First-principles data

Within r2SCAN, B_{Si}–Ga_{Si} in alpha-quartz silicon(IV) oxide (charge -1, C1 symmetry, local vibrational mode: the only one, in a phonon gap) (remark: may lie within the host's longitudinal optical band) is found to have a KE(defect B)/KE(mode) of 0.46, a kinetic energy distribution (KED) fraction for one silicon atom in the vicinity of the defect of 0.21, a squared amplitude of the normalised mass-weighted eigenvector on one O atom at a distance of 1.44 Å from the defect B of 0.08, a squared amplitude of the normalised mass-weighted eigenvector on one O atom at a distance of 1.45 Å from the defect B of 0.03 and an angle between the c axis and the displacement of the defect B atom of 71 deg.
Ta in place of one Ti atom 2.2 Å below the Ti(0001) surface was studied in r2SCAN+rVV10 on rescaled rev-vdW-DF2 geometries (remark: the same calculation in rev-vdW-DF2 missed its lab check on pure metals; magnetic, but relaxed without spin), where its Ta-for-Ti substitution energy vs. solid tantalum and titanium equals 0.29 eV.
The point defect Cu_{i} in corundum (aluminum(III) oxide) (charge +1, atom: Cu with 6 O at 2.06 Å and 2 Al at 2.18 to 2.19 Å, part of the defect) was studied in HSE06 ΔSCF on r2SCAN geometries (remark: such values missed their lab check, which had only other elements), where its Cu 2p core-level shift with respect to Cu_Al in the -2 charge state equals 2.84 eV.
Within scalar-relativistic LDA, an isolated system of one neutral silicon atom and one neutral niobium atom (lowest state found, classical two-body scattering using the repulsive portion of V(R), COM collision energy) (remark: not checked against measurements) is found to have a diffusion cross-section Q⁽¹⁾ at E = 100 eV of 3.73 Å², a diffusion cross-section Q⁽¹⁾ at E = 300 eV of 2.24 Å², a diffusion cross-section Q⁽¹⁾ at E = 1000 eV of 1.08 Å² and a diffusion cross-section Q⁽¹⁾ at E = 3000 eV of 0.517 Å².